Computed values

scalar-relativistic r²SCAN run on single gas-phase pair of neutral Sc and Sr atoms, lowest-energy state found, ratio of the interatomic potential to the unscreened nuclear repulsion (remark: not checked against measurements) finished: φ(r = 1.2 Å) = 0.00643, φ(r = 1.3 Å) = 0.00474, φ(r = 1.4 Å) = 0.00350, φ(r = 1.5 Å) = 0.00257, φ(r = 1.6 Å) = 0.00187, φ(r = 1.8 Å) = 0.000979
scalar-relativistic r²SCAN run on single gas-phase pair of neutral Cs and Re atoms, lowest-energy state found, ratio of the interatomic potential to the unscreened nuclear repulsion (remark: not checked against measurements; lacks spin-orbit coupling, which matters here) finished: φ(r = 1.2 Å) = 0.00280, φ(r = 1.3 Å) = 0.00200, φ(r = 1.4 Å) = 0.00142, φ(r = 1.5 Å) = 0.00101, φ(r = 1.6 Å) = 0.000711, φ(r = 1.8 Å) = 0.000334
scalar-relativistic r²SCAN run on neutral Ar atom interacting with a second neutral Ar atom in vacuum, lowest-energy state found, ratio of the interatomic potential to the unscreened nuclear repulsion (remark: this method missed its lab check on noble gases' repulsion below 80 eV) finished: φ(r = 2.8 Å) = 0.000144, φ(r = 3 Å) = 6.35e-05, φ(r = 3.25 Å) = 1.76e-05
scalar-relativistic r²SCAN run on an isolated pair of neutral Ca and Sc atoms, lowest electronic state found, the interaction energy over the bare nuclei's repulsion (remark: not checked against measurements) finished: φ(r = 0.2 Å) = 0.269, φ(r = 0.25 Å) = 0.214, φ(r = 0.3 Å) = 0.169, φ(r = 0.35 Å) = 0.135, φ(r = 0.4 Å) = 0.109, φ(r = 0.45 Å) = 0.0892